Task: estimate the HSE06 on r2SCAN geometries result for substitutional Si on the As site at the Ga core of the Lomer edge dislocation in GaAs (F-43m) (Burgers vector 1/2⟨110⟩, line along ⟨110⟩, glide plane (001), core structure: 5/7 ring, one defect per 16.0 Å of line) (remark: the same calculation in r2SCAN missed its lab check in Si; may be much too strong, as the cell's other dislocations add to the shear; includes the potential of a charged line, which depends on the cell; the crystal between the cell's cores is strongly sheared).
Answer: binding energy to the dislocation (positive if they attract, Fermi level 0.28 eV above the valence band) 0.32 eV and binding energy to the dislocation (positive if they attract, Fermi level 0.69 eV above the valence band) 0.14 eV

Q: What does HSE06 on r2SCAN geometries give for As substituting for Al at the Al core of a 30° Shockley partial in AlAs (F-43m) (Burgers vector 1/6⟨112⟩, line along ⟨110⟩, glide plane (111), core structure: glide set, with its core atoms paired along the line, one defect per 16.1 Å of line) (remark: the same calculation in r2SCAN missed its lab check in Si; includes the potential of a charged line, which depends on the cell)?
A: The binding energy to the dislocation (positive if they attract, Fermi level at mid-gap, charge +2 at the core and +1 in the bulk) is 1.82 eV, the binding energy to the dislocation (positive if they attract, charge +2) is 2.17 eV and the binding energy to the dislocation (positive if they attract, charge +1) is 1.70 eV.